Simulation summary

NbPd2Zn3 (P4mm) by MACE-MPA-0 (machine-learned potential) (remark: without LO-TO splitting) => maximum zone-center phonon frequency (no LO-TO splitting) 189 cm⁻¹